Task: estimate the rev-vdW-DF2 result for OH adsorbed on Ir(211) precovered with 1.8 CH2CHCH2 per nm² (1.09 nm² cell).
Answer: shortest interfacial O–Ir bond, adsorbate O to surface Ir 2.13 Å and O–H bond distance in the adsorbate 0.98 Å